First-principles data

We ran DFT (LDA) on Lu₃SnC in Pm3̄m, #221 (constrained to the Sc₃SnC lattice) and found that its D(E) averaged from about 0.2 eV below to about 0.2 eV above EF is 0.343 states/eV per atom.

When LuCu₂In in Fm3̄m, #225 (constrained to the LuAu₂In lattice) is calculated with DFT (LDA), the D(E) averaged from about 0.2 eV below to about 0.2 eV above EF is 0.394 states/eV per atom and the ⟨vF⟩ is 7.128 10⁵ m/s.

When WOBr₃ in C2/m, #12 (+2% [100] uniaxial strain, lateral dimensions fixed) is calculated with OFR2, the D(E) averaged from about 0.2 eV below to about 0.2 eV above EF is 0.940 states/eV per atom.

When Ti₂RhPtIn₂ in P6̄m2, #187 is calculated with DFT (r2SCAN), the D(E) averaged from about 0.2 eV below to about 0.2 eV above EF is 0.551 states/eV per atom.